Computed values

- Zn2GeSiN4 (Pc), -1.5% uniaxial strain along [001], other dimensions held: LDA hole mass (harmonic mean over directions) 1.080 m_e
- LaH3 (Fm-3m), +1% uniaxial strain along [110]: revPBE (remark: without LO-TO splitting) top optical phonon 940 cm⁻¹
- Nb4Al3C6 (No. 194): r²SCAN density 5.984 g/cm³, mean distance to the nearest neighbour 2.105 Å, lattice constant a 3.245 Å, lattice constant c 31.94 Å, mean distance from the Nb site to its 6 nearest neighbours 2.293 Å
- Sn2Si5Ge7 (Imm2), Imm2 order with 48% unlike pairs: r2SCAN+rVV10 energy relative to the Imm2 order with 29% unlike pairs -6.131 meV/atom
- WMo2VS8 (No. 25): LDA density of states within about 0.4 eV of the Fermi level 0.242 states/eV per atom
- Ba2TiTaO6 (No. 123), biaxially strained by +1.2% in the (100) plane: PBEsol density of states within about 0.2 eV of the Fermi level 0.223 states/eV per atom, energy relative to the unstrained cell 4.060 meV/atom, mean in-plane stress, positive in tension 4.230 GPa
- LiB (No. 194), +6.75% shear, axes [0001] and [1-100]: PBE density of states within about 0.2 eV of the Fermi level 0.143 states/eV per atom, energy relative to the unstrained cell 1.058 meV/atom, shear stress 0.454 GPa
- HfNb3O8 (No. 71), biaxially strained by +3.6% in the (010) plane: MACE-MPA-0 (machine-learned potential) energy relative to the unstrained cell 40.78 meV/atom, mean in-plane stress, positive in tension 14.00 GPa
- RuCo3Si4 (No. 146), -0.5% uniaxial strain parallel to [1-100]: PBEsol mean transverse strain 0.146 %
- monoclinic NaNiO2: PET-OMat-S (machine-learned potential) shear modulus (Hill average) 68.75 GPa, Young's modulus (Hill average) 167.2 GPa, Poisson's ratio (Hill average) 0.216, longitudinal speed of sound in a polycrystal 6.416 km/s, transverse speed of sound in a polycrystal 3.860 km/s, elastic Debye temperature 585.5 K
- CuMgSe2 (No. 160): r²SCAN energy of formation -0.7 eV per atom
- Mg4AsF5 (P31m): PBEsol (remark: doubtful: the cell's symmetry or starting geometry may have kept it from a lower structure) density 2.772 g/cm³, mean distance to the nearest neighbour 2.102 Å, lattice constant a 6.376 Å, lattice constant c 4.545 Å, mean distance from the F site to its 3 nearest neighbours 2.148 Å